At the r2SCAN level, K₂ScSi₄O₁₀F (I4/m, tetragonal) (temp. 300 K) shows a lattice thermal conductivity κL of 2.0 W/mK, a lattice thermal conductivity κl in the absence of isotopic disorder of 2.0 W/mK, a κL at 100 nm grain size of 1.8 W/mK, a phonon thermal diffusivity Dph of 0.99 mm²/s and a heat-capacity-weighted mean anharmonic linewidth relative to frequency (%) of 2.8.
According to r²SCAN with spin–orbit coupling, ZrCuSiAs-type LaMnAsO (P4/nmm, tetragonal) has a μ_orb of Mn (spins ∥ c) of 0.017 Bohr magnetons and an orbital magnetic moment of manganese with spins along the a axis of 0.015 Bohr magnetons.
At the r2SCAN level, Li4NiRuO6 (C2) shows a Weiss constant θ of -16 K.
At the r2SCAN level, TiCo₂Ga on a β-Ga₂O₃(100) substrate shows an interfacial energy σ of -0.43 J/m2.
At the G₀W₀@PBE level, DyNiSb (F4̄3m, cubic) (r²SCAN-relaxed geometry) (remark: 4f levels left out) shows a calculated Eg^dir of 1.34 eV.
According to r²SCAN+rVV10 shifted to the HSE06 gap, C₂₀H₁₂FeN₈Pd (P1̄, triclinic) has a photon energy hν at the 10 per micron onset of direct absorption of 3.38 eV.
According to r²SCAN with spin–orbit coupling, Hf4Fe3Ru (P4/mmm) has an anisotropy constant K of -1.83 MJ/m³ and a magnetocrystalline energy of -0.48 meV per magnetic atom.
According to r²SCAN with spin–orbit coupling, alpha-MoCl₃ has an orbital moment of Mo with magnetisation in the [1 0 −0.01] direction of -0.048 Bohr magnetons.
At the r²SCAN with HSE06 band edges level, a Ga antisite on the Nd site (Ga_Nd) in BaNdGaO₄ (P2₁2₁2₁, orthorhombic) shows a ZPL energy for hole capture by the -1 charge state of 3.66 eV, a Franck–Condon shift for hole capture at charge -1 of 1.45 eV, an average vibrational quantum for hole capture by a center of charge -1 of 43 meV, a crossing-point barrier for nonradiative multiphonon hole capture by the center in charge state -1 of 0.84 eV, a free-to-bound emission peak (radiative hole capture, initial q = -1) of 2.21 eV and a FWHM at 300 K of the luminescence from hole capture by a centre of charge -1 of 0.71 eV.
At the r2SCAN level, HfTi₂Ir (Immm, orthorhombic) shows a Vzz(Ir) of 22.1 ×10²¹ V/m², a quadrupole asymmetry parameter for iridium of 0.20, an absolute value of eQV_zz/h at the iridium nucleus of 436 MHz and a highest ν_NQR(Ir) of 219 MHz.
At the r2SCAN level, CuTe on a GaN(0001̄) substrate shows an interfacial energy σ of 1.18 J/m2.
According to r2SCAN, YTi₂CoIr (I4mm, tetragonal) has an absolute value of eQV_zz/h at the iridium nucleus of 191 MHz and a highest ν_NQR(Ir) of 95.3 MHz.
According to r²SCAN with spin–orbit coupling, CrMnNi₁₄ (P4/mmm, tetragonal) has an anisotropy constant K of -0.51 MJ/m³ and a magnetocrystalline energy of -0.035 meV per magnetic atom.
At the r2SCAN level, Ba₂HgF₆ (Immm, orthorhombic) shows a Vzz(Hg) of -4.57 ×10²¹ V/m² and a quadrupole asymmetry parameter for mercury of 0.34.
According to r²SCAN+rVV10 with HSE06 band edges, a Cr-for-Ba substitution (Cr_Ba) in hexagonal antiperovskite Ba₃SbN (growth conditions most conducive to defect formation) (remark: further charges may be stable) has a defect formation energy E^f for a mid-gap Fermi level of 1.92 eV.
At the r2SCAN level, Ca₃Pt₂Sb₃ (Cmcm, orthorhombic) shows a Vzz(Pt) of 13.4 ×10²¹ V/m² and a quadrupole asymmetry parameter for platinum of 0.25.
According to r²SCAN with spin–orbit coupling, WMnIr2 (I4/mmm) has a μ_orb of W (spins ∥ c) of -0.049 Bohr magnetons and an orbital magnetic moment of tungsten with spins along the a axis of -0.021 Bohr magnetons.
According to HSE06, Co on Si's site in amorphous Si2N2O (remark: this method failed its lab check in oxides; a learned potential made the glass) has a σ of ε(0/-1) − E_VBM over sites of 0.43 eV.
According to r²SCAN with spin–orbit coupling, Ni₁₄IrGa (Amm2, orthorhombic) has a μ_orb of Ir (spins ∥ c) of 0.062 Bohr magnetons, a μ_orb of Ga (spins ∥ c) of -0.001 Bohr magnetons and an orbital magnetic moment of iridium with spins along the a axis of 0.070 Bohr magnetons.
According to r²SCAN with HSE06 band edges, a vanadium-for-Si substitution in Ba₃SiO₅ (I4/mcm, tetragonal) has a ZPL energy for hole capture by the 0 charge state of 2.95 eV, a Franck–Condon shift for hole capture at charge 0 of 1.18 eV, an average vibrational quantum for hole capture by a center of charge 0 of 77 meV, a lower bound on the Huang–Rhys factor S for hole capture in charge state 0 of 15.4, a crossing-point barrier for nonradiative multiphonon hole capture by the center in charge state 0 of 0.67 eV and a free-to-bound emission peak (radiative hole capture, initial q = 0) of 1.77 eV.
According to r2SCAN, Ti₂CrCoIr₂Ga₂ (P4̄m2, tetragonal) has a Vzz(Co) of -0.18 ×10²¹ V/m².
According to r²SCAN+rVV10 shifted to the HSE06 gap, Cs₂PdI₂Br₄ (I4/mmm, tetragonal) has a direct optical absorption coefficient α at λ = 589 nm of 34 per μm and an ideal PCE at 0.5 μm absorber thickness (direct transitions only) of 23.4 %.
At the GW (G₀W₀@r²SCAN) level, Ag₂HgGeS₄ (Pc, monoclinic) shows a calculated E_gap of 1.72 eV.
At the GW (G₀W₀@r²SCAN) level, LaBN₂ (P1̄, triclinic) shows a calculated E_gap of 3.38 eV.